First-principles data

LDA gives a (11-20)-oriented surface of ilmenite-type lithium metaarsenate (7.2 Å thick layer) an E_surf of 1.29 J/m².
RPBE gives the (0001) surface of alpha-Ti (space group P63/mmc) (9.3 Å film) (remark: doubtful: it includes the strain energy of another functional's geometry) an E_surf of 1.86 J/m². As measured, Ti (P63/mmc) has a mean surface energy of 1.7 J/m².
PBEsol predicts that a (001)-oriented surface of Hf2TaC3 (space group I4/mmm, tetragonal) (6.9 Å thick layer) (remark: doubtful: it includes the strain energy of another functional's geometry) has an E_surf of 1.96 J/m².
PBE gives a (11-20)-oriented surface of Sn2CGe (space group R3m, rhombohedral) (3.9 Å thick layer) (remark: doubtful: it includes the strain energy of another functional's geometry) an E_surf of 0.43 J/m².
PET-OMat-S (machine-learned potential) gives the (11-20) surface of NaBiSe2 (space group R3m) (7.4 Å film) an E_surf of 0.13 J/m².
SevenNet-0 (machine-learned potential) gives the (11-20) surface of ScGaO3 (space group R3c) (10.5 Å film) an E_surf of 1.23 J/m².
PET-OMAD-S (machine-learned potential) gives a (100)-oriented surface of AuCuAl4 (space group I422, tetragonal) (9.2 Å thick layer) an E_surf of 1.23 J/m².
PBEsol gives a (100)-oriented surface of HfNiGeSi (space group Pmn21, orthorhombic) (5.8 Å thick layer) an E_surf of 1.46 J/m².
LDA predicts that a (110)-oriented surface of zinc-blende gallium phosphide (space group F-43m, cubic) (11.7 Å thick layer) has an E_surf of 1.01 J/m². In the lab, it shows a surface energy of 1.5 J/m² (single crystal, (110) face, indentation bend fracture).
r2SCAN predicts that a (11-20)-oriented surface of alpha-germanium telluride (4.2 Å thick layer) has an E_surf of 0.22 J/m².
MACE-MPA-0+D3(BJ) (machine-learned potential) gives the (010) surface of BaSr4O5 (space group Immm) (5.2 Å film) an E_surf of 0.64 J/m².
PBEsol predicts that a (10-10)-oriented surface of NiAs-type vanadium phosphide (10.7 Å thick layer) has an E_surf of 1.90 J/m².
r2SCAN gives a (10-11)-oriented surface of hcp yttrium (8.2 Å thick layer) (remark: doubtful: it includes the strain energy of another functional's geometry) an E_surf of 1.08 J/m².
r2SCAN predicts that a (010)-oriented surface of ordered GeSe0.5Te0.5 (space group Cm, monoclinic) (10.1 Å thick layer) has an E_surf of 0.33 J/m².
MACE-MPA-0 (machine-learned potential) gives a (110)-oriented surface of FeCo2Ni3 (space group P4mm, tetragonal) (5.2 Å thick layer) an E_surf of 2.45 J/m².
PBEsol gives a (010)-oriented surface of TaWO4 (space group Cmmm, orthorhombic) (7.1 Å thick layer) (remark: doubtful: it includes the strain energy of another functional's geometry) an E_surf of 1.38 J/m².
r2SCAN predicts that a (11-20)-oriented surface of silicon carbide (space group P63/mmc, hexagonal) (8.6 Å thick layer) (remark: doubtful: it includes the strain energy of another functional's geometry) has an E_surf of 2.76 J/m². Experiment gives SiC (hexagonal, P63mc) a mean surface energy of 3 J/m².
r2SCAN gives the (010) surface of In2Ga3As5 (space group Cm) (4.1 Å film) an E_surf of 0.50 J/m².
PBE predicts that a (010)-oriented surface of CrZn2Te3 (space group Imm2, orthorhombic) (13.2 Å thick layer) has an E_surf of 0.22 J/m².
PBEsol gives a (010)-oriented surface of TiSi2-type titanium digermanide (8.5 Å thick layer) an E_surf of 1.55 J/m².
PBE gives a (100)-oriented surface of Co2HfSi2 (space group I4/mmm, tetragonal) (7.4 Å thick layer) (remark: doubtful: it includes the strain energy of another functional's geometry) an E_surf of 2.55 J/m².
r2SCAN predicts that the (11-20) surface of GaAlSb2 (space group R3m) (8.8 Å film) (remark: doubtful: it includes the strain energy of another functional's geometry) has an E_surf of 0.60 J/m².
PET-OMat-S (machine-learned potential) predicts that the (110) surface of chalcopyrite CdSnAs2 (space group I-42d) (4.3 Å film) has an E_surf of 0.39 J/m².
LDA gives a (100)-oriented surface of Ga3N2As (space group Imm2, orthorhombic) (6.9 Å thick layer) (remark: doubtful: it includes the strain energy of another functional's geometry) an E_surf of 1.03 J/m².
PBE gives a (11-20)-oriented surface of AlBN2 (space group R3m, rhombohedral) (7.2 Å thick layer) an E_surf of 1.23 J/m².
LDA gives the (101) surface of phi-AgIn2 (space group I4/mcm) (11.1 Å film) (remark: doubtful: it includes the strain energy of another functional's geometry) an E_surf of 0.70 J/m².
r2SCAN+rVV10 predicts that a (010)-oriented surface of orthorhombic iron diselenide (8.7 Å thick layer) (remark: doubtful: it includes the strain energy of another functional's geometry) has an E_surf of 1.35 J/m².
MACE-MPA-0 (machine-learned potential) gives a (111)-oriented surface of CaF2-type nickel disilicide (9.3 Å thick layer) an E_surf of 1.13 J/m².
SevenNet-0 (machine-learned potential) predicts that a (001)-oriented surface of ordered Zr0.5Ti0.5O2 (space group P2/c, monoclinic) (5.1 Å thick layer) has an E_surf of 0.90 J/m².
PET-OMat-S (machine-learned potential) gives the (001) surface of Ta6Mo (space group C2/m) (14.5 Å film) an E_surf of 2.69 J/m².
PET-OMAD-S (machine-learned potential) predicts that a (001)-oriented surface of cubic palladium diselenide (12.5 Å thick layer) has an E_surf of 0.31 J/m².
PBEsol predicts that a (100)-oriented surface of Ga3SbS4 (space group I4/mmm, tetragonal) (13.5 Å thick layer) has an E_surf of 0.23 J/m².